First-principles data

a (010)-oriented γ-TeO₂ surface [P2₁2₁2₁] (7.7 Å film) was studied in PBE, where its surface energy equals 0.27 J/m2.
Within MACE-MPA-0 (machine-learned potential), the (010) surface of FeCoB2 [Pmc21] (7.8 Å film) is found to have a surface energy of 2.95 J/m2.
Within LAK, a (100)-oriented Al₃N₂P surface [Imm2] (10.0 Å film) (remark: doubtful: it includes the strain energy of another functional's geometry) is found to have a surface energy of 1.17 J/m2.
a (0001)-oriented α-Zr surface (10.2 Å film) was studied in RPBE, where its surface energy equals 1.51 J/m2. As measured, Zr (α (hcp), P63/mmc) has a mean surface energy of 1.9 J/m².
a (112̄0)-oriented Cd₃S₂Se surface [P3m1] (6.4 Å film) was studied in PBE, where its surface energy equals 0.34 J/m2.
a (100)-oriented epsilon-Ti₂N surface (7.4 Å film) was studied in SevenNet-l3i5 (machine-learned potential), where its surface energy equals 1.92 J/m2.
Within r²SCAN, a (112̄0)-oriented SnGeSSe surface [R3m] (4.0 Å film) is found to have a surface energy of 0.16 J/m2.
Within LDA, the (010) surface of InAlN2 [Pmc21] (11.6 Å film) (remark: doubtful: it includes the strain energy of another functional's geometry) is found to have a surface energy of 1.71 J/m2.